Calculated properties

Q: What does r2SCAN give for Zr2TcRu (space group Fm-3m)?
A: The total magnetic moment per atom is 0.0 Bohr magnetons per atom.

Task: estimate the r²SCAN+U+rVV10 result for Bi2MgO6 (space group P42/mnm).
Answer: total magnetic moment per atom 0.0 Bohr magnetons per atom

Task: estimate the r²SCAN+U+rVV10 result for GdV2O4 (space group Fddd).
Answer: total magnetic moment per atom 0.0 Bohr magnetons per atom

Task: estimate the B3LYP result for In8CrSi7O28 (space group Cm) (remark: the magnetic order is undecided).
Answer: total magnetic moment per atom 0.0 Bohr magnetons per atom

Q: What does r2SCAN give for Ca3Al2N4 (space group P212121)?
A: The total magnetic moment per atom is 0.0 Bohr magnetons per atom.

Q: What does r2SCAN give for Ba7Ru4O15Br2 (space group R-3m) (remark: the magnetic order is undecided)?
A: The total magnetic moment per atom is 0.1 Bohr magnetons per atom.

Q: What does r2SCAN give for Hf2Zr2N3 (space group C2/m)?
A: The total magnetic moment per atom is 0.0 Bohr magnetons per atom.

Task: estimate the r2SCAN result for Zr8Ga4CN3 (space group P-3m1).
Answer: total magnetic moment per atom 0.0 Bohr magnetons per atom

Task: estimate the r2SCAN result for GeS2 (space group I-42d).
Answer: total magnetic moment per atom 0.0 Bohr magnetons per atom

Task: estimate the r2SCAN result for Tl3SbS3 (space group R3m).
Answer: total magnetic moment per atom 0.0 Bohr magnetons per atom

Q: What does r²SCAN+rVV10 give for glaserite-type K1.5Na0.5SeO4 (space group P-3m1)?
A: The total magnetic moment per atom is 0.0 Bohr magnetons per atom.

Q: What does HSE06 give for InGa3N4 (space group Cm)?
A: The total magnetic moment per atom is 0.0 Bohr magnetons per atom.

Task: estimate the HSEsol result for MgZn7O8 (space group Cm).
Answer: total magnetic moment per atom 0.0 Bohr magnetons per atom

Q: What does HSE06+D3 give for Na2Pb3S4 (space group C2/m)?
A: The total magnetic moment per atom is 0.0 Bohr magnetons per atom.

Task: estimate the r2SCAN result for Mn4Fe2Ga3 (space group C2/m).
Answer: total magnetic moment per atom 2.1 Bohr magnetons per atom

Q: What does r²SCAN+rVV10 give for FeGa2F9 (space group P-3m1)?
A: The total magnetic moment per atom is 0.0 Bohr magnetons per atom.